Simulation summary

Ge2TcSi21O48 [P1, No. 1] by r2SCAN => ρ_calc 2.89 g/cm³, formation energy with respect to competing phases 56 meV/atom, cohesive energy per atom 6.26 eV per atom
Fe7Ni [Im-3m, No. 229] by r2SCAN => ΔEf 0.0 eV per atom
Ag2SnSe3 [Cc, No. 9] by r²SCAN+rVV10 => ρ_calc 5.93 g/cm³, formation energy with respect to competing phases 28 meV/atom, cohesive energy per atom 3.24 eV per atom; vs experiment: Ag2SnSe3 (cubic): density 7.02 g/cm³ (synthesized at 6.5 GPa and 1000 C)
MgCdZn2Se4 [I-42m], interstitial Ag by a hydrogen-like model (on r²SCAN+rVV10's band mass) (remark: a hydrogen-like estimate) => donor ionisation energy (EC − ED) 0.03 eV, deepest defect energy level (above the VBM or below the CBM, whichever is closer) 0.03 eV
Mg4O(AsO4)2 [P21/c] by r2SCAN => ε∞ (r2SCAN) 2.83
KRu2Sb2 [I4/mmm, No. 139], neutral ruthenium-site vacancy, Ru-rich regime by r²SCAN+rVV10 => formation energy E_f 0.2 eV
Y4Ni4Ga [C2/m, No. 12] by r2SCAN => net spin moment 0.0 μB/atom
Ba8BiCr7F40 [P1] by r²SCAN+U => modulus of elasticity in shear 22 GPa, Young's modulus 58 GPa
MgCd3Te4 [P-43m] by r²SCAN+rVV10 => static dielectric constant ε0 in the Fröhlich polaron model 9.5, ⟨ħω_LO⟩ 22 meV
Cu3Ga3Te4Se2(501) slab [C2, No. 5] by r2SCAN => γ_surf 0.4 J m⁻²
CoNiPt2(102) slab [P4/mmm, No. 123] by r2SCAN => adsorption energy E_ads of H at the r2SCAN level -0.54 eV, adsorption energy E_ads of S at the r2SCAN level -1.80 eV, r2SCAN adsorption energy of H relative to that of S 1.25 eV
Mg2IrCu3(11-20) slab [R-3m, No. 166] by r2SCAN => γ_surf 1.6 J m⁻²